First-principles data

| compound | space group | system | method | remark | result |
|---|---|---|---|---|---|
| tetragonal MnIr<sub>4</sub>CuAl<sub>2</sub> | P4/mmm, #123 | on the lattice of MnIr4CuGa2 | r²SCAN | - | N(E) within ~0.4 eV of E<sub>F</sub> 0.602 states/eV per atom; max. atomic spin moment m<sub>s</sub> 3.665 μB |
| orthorhombic Hf<sub>2</sub>TiNi<sub>4</sub>Ge<sub>4</sub> | Immm, #71 | - | DFT-LDA | - | N(E) within ~0.4 eV of E<sub>F</sub> 0.463 states/eV per atom |
| trigonal ordered HfSe<sub>0.5</sub>S<sub>0.5</sub> | P-3m1, #164 | on the lattice of Ti2SeS | r²SCAN | - | N(E) within ~0.4 eV of E<sub>F</sub> 0.380 states/eV per atom |
| tetragonal UAuSb<sub>2</sub> | P4/nmm, #129 | +2% biaxial strain in the (001) plane | r²SCAN+SOC | - | N(E) within ~0.4 eV of E<sub>F</sub> 0.741 states/eV per atom; max. atomic spin moment m<sub>s</sub> 2.362 μB; largest orbital moment magnitude on any atom 1.779 μB |
| cubic Fe<sub>13</sub>Ge<sub>3</sub> | Pm-3m, #221 | -3% uniaxial strain along [111] | r²SCAN | - | N(E) within ~0.4 eV of E<sub>F</sub> 0.658 states/eV per atom; spin polarisation in the vicinity of the Fermi level -40.27 %; max. atomic spin moment m<sub>s</sub> 2.727 μB |
| monoclinic Cr<sub>3</sub>W<sub>6</sub>Mo<sub>2</sub> | C2/m, #12 | - | r²SCAN | - | N(E) within ~0.4 eV of E<sub>F</sub> 0.620 states/eV per atom |
| hexagonal Pt<sub>3</sub>In<sub>2</sub> | P6<sub>3</sub>/mmc, #194 | +5.4% shear strain between [0001] and [11-20] | OFR2 | - | N(E) within ~0.4 eV of E<sub>F</sub> 0.233 states/eV per atom |
| rhombohedral Co<sub>2</sub>AgAl<sub>4</sub> | R-3m, #166 | spins ferromagnetic | WC | - | N(E) within ~0.4 eV of E<sub>F</sub> 0.586 states/eV per atom; spin polarisation in the vicinity of the Fermi level -19.86 %; max. atomic spin moment m<sub>s</sub> 0.583 μB |
| MnFe3B4 | Cm | - | HISS | - | N(E) within ~0.4 eV of E<sub>F</sub> 0.227 states/eV per atom; spin polarisation in the vicinity of the Fermi level -12.48 %; max. atomic spin moment m<sub>s</sub> 3.163 μB |
| Ir8Li3CuGe4 | I4/mmm | - | r²SCAN+SOC | - | N(E) within ~0.4 eV of E<sub>F</sub> 0.314 states/eV per atom |
| orthorhombic Y<sub>3</sub>Co<sub>3</sub>In | Cmcm, #63 | - | HSE | doubtful: it relaxed to a cell whose proportions differ from the given one's by over 8% | N(E) within ~0.4 eV of E<sub>F</sub> 0.497 states/eV per atom; spin polarisation in the vicinity of the Fermi level -12.34 %; max. atomic spin moment m<sub>s</sub> 1.991 μB |
| Ba2MnNbO6 | Fm-3m | no spin | AM05 | - | N(E) within ~0.4 eV of E<sub>F</sub> 0.577 states/eV per atom; ΔE vs. FM start 694.5 meV per Mn atom |